Ca2ZnSn (Amm2) by DFT (PBE) → average DOS within approximately ±0.2 eV of the Fermi level 0.607 states/eV per atom, average Fermi velocity 4.349 10⁵ m/s
HfC, (001) film, about 14 Å thick, with Zr for the outermost Hf by DFT (PBEsol) → average DOS within approximately ±0.2 eV of the Fermi level 0.129 states/eV per atom
In (I4/mmm), (001) facet, film 13.7 angstroms in thickness by PW91 (remark: doubtful) → average DOS within approximately ±0.2 eV of the Fermi level 0.463 states/eV per atom
NbWMo (Fmm2), (010) facet, film 9.0 angstroms in thickness by DFT (PBE) → average DOS within approximately ±0.2 eV of the Fermi level 0.808 states/eV per atom
TiS (P6̄m2) by DFT (PBEsol) (remark: doubtful) → average DOS within approximately ±0.2 eV of the Fermi level 0.200 states/eV per atom
WGeSi (I4mm), (100) facet, film 9.9 angstroms in thickness by r2SCAN meta-GGA → average DOS within approximately ±0.2 eV of the Fermi level 0.552 states/eV per atom
NiS₂ (Pnma), (001) facet, film 8.3 angstroms in thickness by DFT (PBE) → average DOS within approximately ±0.2 eV of the Fermi level 0.684 states/eV per atom
ordered NiGe₀.₅Si₀.₅ (Pmm2), (110) facet, film 4.5 angstroms in thickness by DFT (PBE) → average DOS within approximately ±0.2 eV of the Fermi level 0.391 states/eV per atom
VSe2 (P-3m1), sheet, 4 layers by r2SCAN meta-GGA (remark: not the ground state) → average DOS within approximately ±0.2 eV of the Fermi level 0.430 states/eV per atom, near-EF spin polarization 45.97 %, largest on-site spin moment 1.193 Bohr magnetons
maslovite (PtBiTe), (001) facet, film 13.5 angstroms in thickness by DFT (PBEsol) → average DOS within approximately ±0.2 eV of the Fermi level 0.410 states/eV per atom
NbVC (P3m1), (11-20) surface, 6.0 Å film by WC → average DOS within approximately ±0.2 eV of the Fermi level 0.926 states/eV per atom
NiCuAl₃ (P3m1), (112̄0) facet, film 4.1 angstroms in thickness by DFT (PBE) → average DOS within approximately ±0.2 eV of the Fermi level 0.479 states/eV per atom
AgCuAl3 (P3m1) by DFT (PBEsol) → average DOS within approximately ±0.2 eV of the Fermi level 0.301 states/eV per atom
ordered Hf₀.₅Ti₀.₅Se₂ (C2/m), two-dimensional crystal, 1-layer by DFT (PBE) (remark: doubtful) → average DOS within approximately ±0.2 eV of the Fermi level 0.177 states/eV per atom
NbV (Cmmm) by PW91 → average DOS within approximately ±0.2 eV of the Fermi level 1.606 states/eV per atom, average Fermi velocity 3.982 10⁵ m/s
ordered BiTe₀.₅Se₀.₅ (R3̄m) by DFT (PBEsol) → average DOS within approximately ±0.2 eV of the Fermi level 0.523 states/eV per atom